Calculated properties

When cyclo[CH2CH2CH2CHCH] adsorbed on Al-terminated γ-TiAl(110) is calculated with optB88-vdW//rev-vdW-DF2 (remark: the same calculation in rev-vdW-DF2 missed its lab check on binding energies), the harmonic free energy of adsorption at 10 Pa (200 °C) is 0.60 eV, the harmonic free energy of adsorption at 10 Pa (300 °C) is 0.84 eV and the harmonic free energy of adsorption at 10 Pa (400 °C) is 1.07 eV.
When the initial uptake of Mo(CO)6 after the inhibitor butanoic acid (100 Pa; a layer with a one-molecule gap in each cell wherever it stays) on bare Mo(110) vs. amorphous Si3N4 (4.3 nm⁻² NH2, 4.3 nm⁻² NH) (precursor partial pressure 10 Pa) is calculated with transition-state theory on rev-vdW-DF2//r2SCAN+rVV10 (no better than guessing on published processes) (remark: this method missed its lab check on sticking probabilities; first steps on ideal surfaces, not a film's selectivity; one patch of a glass that a learned potential made; the limits are for a further step that takes 1 s or no time; the slab has a lower form; this approach missed its lab check on selectivity; uptake on Mo(110) is rough), the lower limit of log10 of the uptake rate on Mo(110) over that on Si3N4 (150 °C) is 9.3, the lower limit of log10 of the uptake rate on Mo(110) over that on Si3N4 (250 °C) is 4.7, the upper limit of log10 of the uptake rate on Mo(110) over that on Si3N4 (150 °C) is 14.6 and the upper limit of log10 of the uptake rate on Mo(110) over that on Si3N4 (250 °C) is 11.2.
When the hydrogen interstitial in HfZrO4 (space group Pc) (polar orthorhombic phase, Hf and Zr in alternate (001) planes, charge 0, spin 1/2, about C1 symmetry, nucleus: Zr with 7 O at 2.03 to 2.29 Å, 3.55 Å from the atom with the most spin) is calculated with DD-PBE0 on HSE06 geometries (remark: not checked against measurements; this charge is never the stable one), the quadrupole coupling eQVzz/h of ⁹¹Zr is 21.1 MHz.
We ran HSE06-D3//r2SCAN+rVV10 on SiMe3(NMe2) adsorbed on α-cristobalite SiO2(101) with 4.9 single silanols per nm² (molecular adsorption, coverage 0.61 nm⁻²) (remark: the same calculation in r2SCAN+rVV10 missed its lab check) and found that its adsorption energy (negative if bound) is -1.05 eV.
We ran HSE06 ΔSCF on r2SCAN geometries on a missing oxygen atom in wurtzite BeO (charge -2, atom: O with 3 Be at 1.54 to 1.60 Å, 2.9 Å from the defect) (remark: such values missed their lab check) and found that its core-level O 1s binding-energy shift (relative to the perfect crystal) is -2.78 eV.
When gaseous GeCl(NMe2)⁻ (doublet, anion of: chloro(dimethylamido)germanium) is calculated with ωB97X-D3(BJ), the Hirshfeld charge on the Ge atom is -0.17 e, the Hirshfeld charge on the Cl atom is -0.43 e, the Hirshfeld charge on the dimethylamido ligand is -0.40 e, the Hirshfeld spin population on the Ge atom is 0.82, the Hirshfeld spin population on the Cl atom is 0.06 and the Hirshfeld spin population on the dimethylamido ligand is 0.12.
When an In atom (neighbours O at 2.00, 2.06, 2.07, 2.19 and 2.64 Å; nearest metal Ga at 3.27 Å; 4.62 Å from the defect) at an O vacancy holding two H (charge +1; as H2; the missing O was bonded to 1 In and 2 Ga; nearest metals Ga at 2.1 Å, In at 2.5 Å, Ga at 2.6 Å, Ga at 2.9 Å and Ga at 3.4 Å) in amorphous mixed oxide of indium, gallium and zinc in the atomic proportions 1:4:1 is calculated with DFT (r2SCAN) (remark: not checked against measurements; a learned potential made the glass; this method's Ga and In couplings were 30 to 70% too small in two measured radicals; the isotropic part lacks core polarization; this form is never the stable one in HSE06), the isotropic ¹¹⁵In hyperfine coupling is 99.0 MHz, the principal ¹¹⁵In hyperfine value (smallest in size) is 97.0 MHz, the principal ¹¹⁵In hyperfine value (middle in size) is 97.0 MHz and the principal ¹¹⁵In hyperfine value (largest in size) is 102 MHz.
We ran DFT (r2SCAN) on an O atom (bonded to 4 In and 1 Zn; 3.53 Å from the defect) at an O vacancy holding one H (charge +1; as H on metal; the missing O was bonded to 2 Ga and 1 Zn; nearest metals Ga at 1.8 Å, Zn at 2.1 Å, Ga at 2.3 Å, Zn at 2.9 Å and In at 3.2 Å) in amorphous mixed oxide of indium, gallium and zinc in the atomic proportions 2:1:2 (remark: not checked against measurements; a learned potential made the glass; without the cell's charged background, about 0.2 eV higher per unit of positive charge; with the core hole its sign may differ) and found that its initial-state O 1s binding-energy shift (relative to its element's mean in the defect-free film) is -0.23 eV and its initial-state O 1s binding-energy shift (relative to the same atom without the defect) is -0.09 eV.
When an isolated system of one neutral phosphorus atom and one neutral molybdenum atom (lowest electronic state found, relative to the separated-atom limit) is calculated with scalar-relativistic ωB97M-V (remark: not checked against measurements), the interaction energy (1.1 Å apart) is 67.73 eV, the interaction energy (1.2 Å apart) is 42.34 eV, the interaction energy (1.3 Å apart) is 26.22 eV, the interaction energy (1.4 Å apart) is 15.31 eV, the interaction energy (1.5 Å apart) is 8.134 eV and the interaction energy (1.6 Å apart) is 3.450 eV.
We ran transition-state theory on rev-vdW-DF2//r2SCAN+rVV10 on the reaction SiH3CH3(g) → SiH2CH3* + H* (dissociative adsorption) at the two atoms of one dimer (bare Ge and bare Ge) on clean Si0.5Ge0.5(001)-(2×1) surface of a layer commensurate with the silicon lattice (−2.0% in-plane strain) (2.36 nm² slab cell) (remark: r2SCAN+rVV10 missed its lab check on barriers; one random arrangement of the alloy) and found that its log10 of the rate constant of crossing the barrier in s⁻¹ (from the adsorbed state, 800 °C) is 9.6 and its log10 of the rate constant of crossing the barrier in s⁻¹ (from the adsorbed state, 1000 °C) is 10.1.
We ran r2SCAN+rVV10 on vacancy-compensated Al-doped HfO2 in the antipolar Pbca structure, 6.25% Al on cation sites, 1.56% V_O on O sites (-3% biaxial strain relative to the polar phase's (111) plane, lowest-energy orientation for this phase, one Hf30Al2O63 SQS cell) (remark: not checked against measurements) and found that its shortest edge of the pseudocubic cell is 4.921 Å, its middle edge of the pseudocubic cell is 4.975 Å and its longest edge of the pseudocubic cell is 5.139 Å.
We ran HSE06 ΔSCF on r2SCAN geometries on an amorphous mixed oxide of indium, gallium and zinc in the atomic proportions 5:1:3 (defects: none) (remark: such values missed their lab check; a learned potential made the glass) and found that its change in the mean binding-energy difference O 1s less Ga 2p (relative to crystalline β-Ga2O3, mean over 4 quenched samples) is -0.42 eV, its change in the mean binding-energy difference O 1s less Ga 2p (relative to crystalline β-Ga2O3, lowest of 4 quenched samples) is -0.62 eV, its change in the mean binding-energy difference O 1s less Ga 2p (relative to crystalline β-Ga2O3, highest of 4 quenched samples) is -0.25 eV, its scatter (1σ) of the change in the mean binding-energy difference O 1s less Ga 2p (over 4 quenched samples) is 0.15 eV, its change in the mean binding-energy difference O 1s less In 3d (relative to crystalline In2O3, mean over 4 quenched samples) is -0.02 eV and its change in the mean binding-energy difference O 1s less In 3d (relative to crystalline In2O3, lowest of 4 quenched samples) is -0.09 eV.
We ran rev-vdW-DF2 on an in-plane Se divacancy in free-standing monolayer InSe and found that its most stable charge with Fermi level in mid gap is 0.00 e.
We ran r2SCAN+rVV10 on the reaction Hf(NMe2)4 → Hf(NMe2)3* + NMe2* (Hf(NMe2)4 = tetrakis(dimethylamido)hafnium) at a full inhibitor layer of ethanol (bound by EtOH → C2H5O* + ½ H2; 6.7 per nm²) on bare W(110) (1.48 nm² cell) (remark: the inhibitors move aside, over an unknown barrier) and found that its reacting Hf-N distance at the transition state is 2.80 Å and its reacting N-W distance at the transition state is 3.21 Å.
When a free-standing [110] nanowire (d = 1.65 nm) of WSi2 (space group I4/mmm) (modeled as a periodic W24Si48 cell of 72 atoms) is calculated with DFT (r2SCAN) (remark: not checked against measurements; magnetic here, unlike the bulk, perhaps spuriously), the excess energy over the bulk crystal (0 K) is 0.524 eV/atom and the excess energy per nominal surface area (0 K) is 2.57 J/m².
When a surface Al atom (bonded to 6 Ni and 3 Al, and to F of the adsorbate; 0.2 Å above the adsorbate-free surface's top heavy atom; one of 4 alike) beside intact adsorbed WF6 on bare NiAl(110) (coverage 1.08 per nm²) is calculated with PBEsol ΔSCF on r2SCAN+rVV10 geometries (remark: its lab check passed, but had no case like this; partly dissociated, with a bond stretched by over 18%; may be in another magnetic state; at best metastable, as a reacted form is lower), the core-level Al 2p3/2 binding-energy shift (relative to the substrate's own line) is 0.48 eV.